| formula | space group | system | functional | magnetic moment [μB per atom] |
|---|---|---|---|---|
| Na4Mn3FeO8 | P2/m | - | r2SCAN | 0.06 |
| hexagonal WReS2Se2 | P-6m2, #187 | - | PBE+D3(BJ) | 0.08 |
| Ru3Co | Pmm2 | on the lattice of Ru3Rh | PBEsol | 0.14 |
| orthorhombic CuFeSeTe | Pmm2, #25 | +0.8% (001) biaxial strain | LDA | 0.00 |
| trigonal Hf3V2Se6Te4 | P3m1, #156 | - | PBE+D3(BJ) | 0.14 |
| YMn2Ge2C | P4/mmm | spins ferromagnetic | RPBE | 0.23 |
| Ti2Cl3Br3 | - | 2D sheet | PBE+rVV10L | 0.25 |
| orthorhombic FeCoB2 | Amm2, #38 | - | MS2 | 0.42 |